Computed values

rev-vdW-DF2 gives CHCHCHC(ads) on N-precovered Rh(111) with an N areal density of 4.0 × 10^14 cm⁻² (A = 1.01 nm²) (remark: the layer rearranges into a higher form than its reference, and a lower one may exist) a shortest interfacial C–Rh bond, adsorbate C to surface Rh of 1.93 Å, a longest carbon-carbon bond length in the adsorbate of 1.45 Å and a longest C-H bond length in the adsorbate of 1.12 Å.